Calculated properties

hybrid DFT (HSE06) gives monoclinic MgCd$_2$HgSSe$_3$ in Pm, No. 6 a mean bond length at the Cd site for 4-fold coordination of 2.630 angstrom and a mean bond length at the Mg site for 4-fold coordination of 2.563 angstrom.